[r2SCAN+rVV10] MoCl5 over fluorinated c-Y2O3(111) (bixbyite, 3.1 F_br per nm²), coverage 0.52 × 10¹⁴ cm⁻², molecular state: shortest Cl(adsorbate)-Y(surface) bond length = 2.73 Å, shortest Mo(adsorbate)-O(surface) bond length = 1.83 Å, largest change in d(Mo–Cl) from the free to the adsorbed molecule = 0.306 Å